Task: estimate the optB88-vdW//rev-vdW-DF2 result for the cubic cobalt disilicide (221) surface (No. 225) (outer planes as cut: Si2/Co/Si2/Co at depths of 0.0/0.4/0.9/1.3 Å) (remark: not checked against measurements).
Answer: work function 5.23 eV
When CoSi2 (Fm-3m) is measured, the work function is 4.62 eV (polycrystal).